{"formula": "Al(N(CH3)2)Cp adsorbed on Al-terminated Al3Ti(110)", "xc": "rev-vdW-DF2", "shortest adsorbate-to-substrate Al–Ti bond distance [angstrom]": 2.61, "shortest bond from adsorbate Al to surface Al [angstrom]": 2.74, "shortest adsorbate-to-substrate N–Al bond distance [angstrom]": 2.04, "shortest adsorbate-to-substrate C–Al bond distance [angstrom]": 2.55, "aluminum–nitrogen bond length in the adsorbate [angstrom]": 1.98, "carbon–nitrogen bond length in the adsorbate [angstrom]": 1.48}